Q: What does rev-vdW-DF2 give for the band of the Si-O stretch of OH bonded to Si (mixed with the bend of OH bonded to Si; motion of the slab's own bonds; the lower in wavenumber of 2 such; one mode per cell) at the reacting site after the step O-H* + HfCp2Cl2 → O-Hf(C5H5)2Cl* + HCl on (101) surface of α-cristobalite SiO₂ with 4.9 Q³ silanols/nm² (1.6 nm² cell) (remark: the product may have lower forms)?
A: The average length of the stretching bonds is 1.640 Å.